Crystal	Case	Functional	Remark	Adsorption energy of the intact molecule, negative when bound [eV]
bare Mo(110) surface	MoCl5 adsorbed on a full inhibitor layer of trimethylamine (bound by NMe3 → C3H8N* + ½ H2; 3.3 per nm²), less one molecule per cell,, 1.54 nm² periodic slab model	optB88-vdW//r²SCAN+rVV10	not checked against measurements	-5.35